Computed values

According to HSEsol, AlGe26Te27 [Fm-3m, no. 225] has an energy of formation of -0.1 eV per atom. At the HSE06 hybrid DFT level, Cs3BS3 [P21/c, no. 14] shows an energy of formation of -1.1 eV per atom. At the r2SCAN+D4 level, Au2Sb3 [P63/mmc, no. 194] shows an energy of formation of 0.1 eV per atom. According to PBE0, Sr24Ca7PbO32 [R3m] has an energy of formation of -2.8 eV per atom. At the r2SCAN meta-GGA level, Mg2PdCd2 [I4/mmm] shows an energy of formation of -0.4 eV per atom. According to r2SCAN meta-GGA, V2Sr2BaO8 [R-3m, no. 166] has an energy of formation of -3.1 eV per atom. At the r2SCAN+rVV10 level, K3SiNO3F6 [P63/mmc, no. 194] shows an energy of formation of -2.6 eV per atom. At the revTPSS level, Ni3Co2Th [Cmmm, no. 65] shows an energy of formation of -0.3 eV per atom. At the r2SCAN meta-GGA level, IrHf3Ca24O32 [Pm-3m, no. 221] shows an energy of formation of -3.2 eV per atom. At the r2SCAN meta-GGA level, Li3NaGeO4 [I4/m, no. 87] shows an energy of formation of -2.1 eV per atom. According to r2SCAN+rVV10, MnLaC [P42/nnm, no. 134] has an energy of formation of -0.2 eV per atom. At the r2SCAN meta-GGA level, TaTi15Hf8O48 [Cm, no. 8] shows an energy of formation of -3.4 eV per atom. According to r2SCAN meta-GGA, Au3Nb2 [I4/mmm, no. 139] has an energy of formation of -0.1 eV per atom. At the r2SCAN meta-GGA level, Hf3CAs [Cmcm, no. 63] shows an energy of formation of -1.0 eV per atom. At the HSE06 hybrid DFT level, InHg2CuSe4 [I-42m, no. 121] shows an energy of formation of -0.5 eV per atom. When Mn2O3 (Sc2O3 type, Ia-3) is measured, the formation enthalpy is -228.7 kcal/mol (298 K). According to r2SCAN meta-GGA, manganese(III) oxide [Ibca, no. 73] has an energy of formation of -2.1 eV per atom.